Computed values

Q: What does MACE-MPA-0 (machine-learned potential) give for cubic antiperovskite Ni3ZnN?
A: The enthalpy of formation is -0.17 eV/atom.

Q: What does PET-OMat-S (machine-learned potential) give for tetragonal AgAu2N (#123)?
A: The enthalpy of formation is 0.68 eV/atom.